Computed values

Crystal; Space group; Case; Method; Remark; Energy difference ΔE with respect to the Cm arrangement having 47% dissimilar-atom pairs [meV/atom]
Mg2Zn2CdSe4Te; Cm; R3m order with 20% unlike pairs; hybrid DFT (HSE06); doubtful: it includes the strain energy of another functional's geometry; 3.584